* LaY3PtCu3 [Pmm2]: vdW-DF2 mean density of states in a window of roughly ±0.4 eV centred on EF 0.896 states/eV per atom, alloy formation enthalpy from the Pmm2 parent compounds Y4PtCu3 and La4PtCu3 12.67 meV atom⁻¹
* AgCu9 (110) [Pmmm], 4.2 Å slab: DFT-HSE06 mean density of states in a window of roughly ±0.2 eV centred on EF 0.225 states/eV per atom
* Ba2Au3Sn4Ge [P-4m2], neutral Au-site vacancy (VAu) (5-fold site), calculated in a cell of 30 atoms: AM05 mean density of states in a window of roughly ±0.4 eV centred on EF 0.407 states/eV per atom
* DyAgSn [P63mc]: DFT-r2SCAN degree of spin polarisation around EF -91.77 %, maximum local spin moment 4.838 μ_B
* Zr4GaSi (101) [P4/mcc], 8.3 Å slab: DFT-r2SCAN mean density of states in a window of roughly ±0.2 eV centred on EF 0.875 states/eV per atom
* Ba2TbNbO6 [I4/m]: DFT-PBEsol maximum local spin moment 5.792 μ_B
* RbKSb2S4 [C2], (100) surface, 11.4 Å film: HISS computed smallest direct gap 2.734 eV
* Bi2S3 [P-1], neutral Bi-site vacancy (VBi) (site 3 of 3), 30-atom cell, S-rich growth conditions: DFT (LDA) (remark: doubtful: it includes the strain energy of another functional's geometry) defect formation enthalpy ΔHf 1.87 eV
* YSc4 [I4/m]: PET-OMAD-S (machine-learned potential) (remark: without LO-TO splitting) maximum zone-center phonon frequency (no LO-TO splitting) 180 cm-1
* Ti2MnFePt2Al2 [P-4m2]: DFT-r2SCAN mean density of states in a window of roughly ±0.4 eV centred on EF 0.261 states/eV per atom, degree of spin polarisation around EF 31.20 %, maximum local spin moment 1.678 μ_B
* MgSc2Hf (110) [P4/mmm], 6.8 Å slab: SevenNet-0 (machine-learned potential) γ_surf 0.96 J m⁻²
* TaNbO5 [P21/m], N substituting for O (next to 3 Nb), 10% N: DFT-r2SCAN net spin magnetization integrated over the cell 1 μ_B